Task: estimate the r²SCAN+rVV10 with HSE06 band edges result for the point defect N_{B} in h-BN (remark: further charges may be stable).
Answer: ε(2+/1+) − E_v 0.23 eV, E_c − ε(2+/1+) 5.29 eV, ε(1+/0) − E_v 1.89 eV and E_c − ε(1+/0) 3.63 eV

Q: What does r²SCAN+rVV10 give for the (010) surface of AgMg2InSe4 [Cm] (ending in AgMg2InSe4 over AgMg2InSe4)?
A: The outward relaxation of surface Ag atoms relative to the slab center is -0.64 Å and the outward relaxation of surface In atoms relative to the slab center is -0.59 Å.

Q: What does HSE06 hybrid DFT give for the (10-11) surface of rhombohedral HfPdF6 [R-3, #148] (top layer a half-occupied layer of Pd, then F, from the bulk band edges)?
A: The E_vac − E_CBM is 5.15 eV.

Q: What does HSE06 hybrid DFT give for the (F_{O} + Si_{Hf}) complex in monoclinic ZrHfO4 [Pc, #7] (an ordered alloy) (remark: some electrons of F_O–Si_Hf(-2) may be the host's own)?
A: The total magnetic moment in charge state -2 is 1 μB.

Q: What does r2SCAN meta-GGA give for the (110) surface of MnSc2Se4 [Fd-3m] (ending in half a plane of Sc over Se)?
A: The local magnetic moment of the topmost Mn atoms is 4.31 μB.

Q: What does r²SCAN+rVV10 give for a random alloy of Cu2HgSnTe1.5S2.5 [I-42m]?
A: The V/N is 24.0 A^3/atom.

Task: estimate the r²SCAN with HSE06 band edges result for the point defect As_{P} in monoclinic Be2Si2As3P [C2, #5] (in the growth that favours it most).
Answer: energy of formation for net charge 0 with the electron chemical potential at the VBM -0.01 eV

Q: What does PBE0 give for the point defect F_{O} in cubic Y2O3 [Ia-3, #206]?
A: The metastable ε(1+/0) − E_v is 5.47 eV and the metastable ε(0/1-) − E_v is 5.46 eV.

Task: estimate the r2SCAN meta-GGA result for a statistically disordered mixed crystal of Mg1.857Mn0.143Si [Fm-3m, #225].
Answer: mean nearest-neighbor Mg–Si bond distance 2.74 Å and mean nearest-neighbor Mn–Si bond distance 2.67 Å

Task: estimate the r2SCAN meta-GGA result for the (Si_{Zr} + Vac_{Zr}) complex in baddeleyite (ZrO2) (remark: the host may rearrange around Si_Zr–v_Zr(0)).
Answer: metastable ε(0/1-) − E_v 1.10 eV

Q: What does r2SCAN meta-GGA give for the (001) surface of tetragonal Zr3P [P42/n, #86] (top layer Zr (out of ZrP), then P (out of ZrP), Zr, Zr, Zr, Zr, ZrP, ZrP and Zr)?
A: The outward relaxation of surface Zr atoms relative to the slab center is -0.28 Å.

Q: What does r²SCAN+rVV10 give for the (001) surface of BaSn2S5 [Pccn] (ending in Ba over 3 S, from the bulk band edges)?
A: The E_vac − E_CBM is 3.57 eV.